DFT results

We ran HSE06@PBE on a freestanding sheet of ordered InTa0.5Nb0.5P2I2 (on the lattice of In2TaNbP4Br4) (remark: doubtful) and found that its ionization potential (IP) is 5.61 eV.
When a freestanding sheet of ordered WS1.5Se0.5 (+4% uniaxial strain along a shortest lattice vector) is calculated with DFT-LDA (remark: doubtful), the ionization potential (IP) is 5.40 eV.
When a freestanding sheet of TiHf2Se6 is calculated with r2SCAN meta-GGA, the ionization potential (IP) is 5.74 eV.
When a freestanding sheet of ordered Cd0.5Zn0.5Cl2 (+1% biaxial strain in its plane) is calculated with HSE06@PBE, the ionization potential (IP) is 8.99 eV.
We ran PBEsol+D3 on a sheet of GaTe and found that its ionization potential (IP) is 5.35 eV.
We ran DFT (PBE) on a freestanding sheet of aluminum nitride (+0.8% biaxial strain in its plane) and found that its ionization potential (IP) is 5.32 eV.
When a freestanding sheet of WPCl (+1% biaxial strain in its plane) is calculated with rSCAN (remark: doubtful), the ionization potential (IP) is 6.51 eV.
We ran revPBE on a freestanding sheet of ordered PbS0.5Se0.5 (+2% biaxial strain in its plane) and found that its ionization potential (IP) is 4.67 eV.
We ran r2SCAN meta-GGA on a sheet of PtSe2 and found that its ionization potential (IP) is 5.95 eV.
When a freestanding sheet of germanium monoxide is calculated with DFT (PBE), the ionization potential (IP) is 5.63 eV.
When a freestanding sheet of hafnium diselenide is calculated with revPBE, the ionization potential (IP) is 5.57 eV.
We ran DFT (PBEsol) on a freestanding sheet of GeBi2Te4 (on the lattice of MnBi2Te4) and found that its ionization potential (IP) is 5.09 eV.
When a freestanding sheet of WSeTe is calculated with HSE06@PBE, the ionization potential (IP) is 4.93 eV.
When a freestanding sheet of ordered CdS0.5Se0.5 is calculated with r2SCAN meta-GGA (remark: doubtful), the ionization potential (IP) is 5.20 eV.
When a freestanding sheet of ordered HfSe0.75S1.25 (+2.4% biaxial strain in its plane) is calculated with HSE06@PBE, the ionization potential (IP) is 6.54 eV.
When a freestanding sheet of titanium diselenide (on the lattice of SnSe2) is calculated with HSE06 hybrid DFT, the ionization potential (IP) is 6.22 eV.